Compound  Case  Method  Remark  Result
an O vacancy with added H near the interface of amorphous SiO2 on amorphous InGaZnO4 (model 2)  1.7 Å into the amorphous SiO2 from interface 1  DFT-r2SCAN  one site in one model; includes a wider rearrangement of the stack; the passivant doesn't stay bonded at the defect; an unsure charge correction; not checked against measurements  passivation reaction energy (negative if exothermic) exchanging atoms with H2 molecules (Fermi level at mid-gap of amorphous InGaZnO4) -2.21 eV
W substituting for In, with extra H, close to the interface of amorphous Al2O3 with bixbyite-type In2O3(001)  at a depth of 0.9 Å from interface 1 in bixbyite In2O3  DFT-HSE06  one site in one model; the passivant doesn't stay bonded at the defect; its depth differs with its charge; not checked against measurements  passivation reaction energy (negative if exothermic) exchanging atoms with H2 molecules (Fermi level at mid-gap of bixbyite In2O3) -1.68 eV
Al substituting for In, with H added, near the a-HfO2/a-In2O3 interface  d_int = 0.3 Å (in a-In2O3, from interface #1)  DFT-r2SCAN  one site in one model; not checked against measurements  passivation reaction energy (negative if exothermic) exchanging atoms with H2 molecules (Fermi level at mid-gap of amorphous In2O3) -1.70 eV
Si vacancy with added 3 H near the interface of SiO2 on Si(001) (model 3)  Si side of interface 1, d = 3.4 Å  DFT-HSE06  one site in one model; a nearby site is lower; a lower state of another sort isn't counted; includes a wider rearrangement of the stack; not checked against measurements  passivation reaction energy (negative if exothermic) exchanging atoms with H2 molecules (Fermi level at mid-gap of Si) -1.89 eV
Cu on Ga's site with added H near the interface of amorphous Al2O3 on amorphous InGaZnO4  1.9 Å into the amorphous InGaZnO4 from interface 1  DFT-r2SCAN  one site in one model; not checked against measurements  passivation reaction energy (negative if exothermic) exchanging atoms with H2 molecules (Fermi level at mid-gap of amorphous InGaZnO4) -1.92 eV
Si dangling bond (backed by three O) with added H near the interface of nitrided SiO2 on Si0.75Ge0.25(110) strained to Si  d_int = 6.1 Å (in a-SiO2, from interface #1)  HISS  one site in one model; a lower structure may be missing; the same calculation in HSE06 missed its lab check  passivation reaction energy (negative if exothermic) exchanging atoms with H2 molecules (Fermi level at mid-gap of Si0.75Ge0.25) -2.02 eV
V_O–H complex near the a-Al2O3/a-In3GaZn2O8 interface  d_int = 5.2 Å (in a-Al2O3, from interface #1)  DFT-HSE06  one site in one model; a nearby site is lower; a lower state of another sort isn't counted; a lower structure may be missing; the passivant doesn't stay bonded at the defect; includes a wider rearrangement of the stack; not checked against measurements  passivation reaction energy (negative if exothermic) exchanging atoms with H2 molecules (Fermi level at mid-gap of amorphous In3GaZn2O8) -2.48 eV
O-deficient site (V_O) with 2 H added, close to the a-HfO2/a-InGaZn4O7 interface  d_int = 0.6 Å (in a-InGaZn4O7, from interface #1)  DFT-HSE06  one site in one model; a nearby site is lower; a lower state of another sort isn't counted; includes a wider rearrangement of the stack; a lower structure may be missing; the passivant doesn't stay bonded at the defect; not checked against measurements  passivation reaction energy (negative if exothermic) exchanging atoms with H2 molecules (Fermi level at mid-gap of amorphous InGaZn4O7) -2.56 eV
Sn substituting for In, with H added, near the a-HfO2/a-In3GaZn2O8 interface  d_int = 3.1 Å (in a-In3GaZn2O8, from interface #1)  DFT-HSE06  one site in one model; not checked against measurements  passivation reaction energy (negative if exothermic) exchanging atoms with H2 molecules (Fermi level at mid-gap of amorphous In3GaZn2O8) -1.40 eV
V_O–H complex near the a-Al2O3/a-InGaZn4O7 interface  d_int = 0.7 Å (in a-Al2O3, from interface #1)  DFT-r2SCAN  one site in one model; includes a wider rearrangement of the stack; a lower structure may be missing; the passivant doesn't stay bonded at the defect; its depth differs with its charge; not checked against measurements  passivation reaction energy (negative if exothermic) exchanging atoms with H2 molecules (Fermi level at mid-gap of amorphous InGaZn4O7) -1.69 eV
V_O–H complex near the a-HfO2/a-InGaZnO4 interface  d_int = 2.4 Å (in a-InGaZnO4, from interface #1)  HISS  one site in one model; includes a wider rearrangement of the stack; a lower structure may be missing; the passivant doesn't stay bonded at the defect; its depth differs with its charge; not checked against measurements  passivation reaction energy (negative if exothermic) exchanging atoms with H2 molecules (Fermi level at mid-gap of amorphous InGaZnO4) -2.38 eV